When SnWO4 in Cc is calculated with r2SCAN with spin-orbit coupling, the r2SCAN VBM valley splitting is 0.000 meV.

When BiCd$_{4}$O$_{10}$B$_{3}$ in Cm is calculated with r2SCAN with spin-orbit coupling, the r2SCAN VBM valley splitting is 6 meV.